First-principles data

## CaGaGeRh$_2$ [#107], Rh$_{\mathrm{Ge}}^{×}$ defect, 25-atom simulation cell
r²SCAN+rVV10 results
average DOS within approximately ±0.4 eV of the Fermi level: 0.434 states/eV per atom

## Ge$_8$Si$_3$Sn [#8], Ge$_{\mathrm{Si}}^{×}$ defect (next to 3 Ge and 1 Si), supercell size: 24 atoms, reference: pure elements
N12 results
remark: doubtful: it includes the strain energy of another functional's geometry
energy of formation: -0.07 eV

## AlAsGa$_2$Sb$_2$ [#6], Mg$_{\mathrm{Ga}}$ defect (site 1 of 4), 1 out of 8
LDA results
computed E$_{LUMO}$ − E$_{HOMO}$: 0.000 eV

## RhAgTe4 [P2/m]
HSE06 results
remark: doubtful: it includes the strain energy of another functional's geometry
formation energy from the elements: -0.31 eV atom⁻¹